Simulation summary

1. WTa4GeB2 (#140), (001)-oriented surface: r2SCAN (remark: on the Ta side of (001), with the saddle 0.89 eV below the gas) energy barrier for dissociating gaseous H2O on the surface (r²SCAN) 0.00 eV
2. Sc3AsS (#62), (101)-oriented surface: r2SCAN (remark: on (101), with the saddle 0.94 eV below the gas) energy barrier for dissociating gaseous H2O on the surface (r²SCAN) 0.00 eV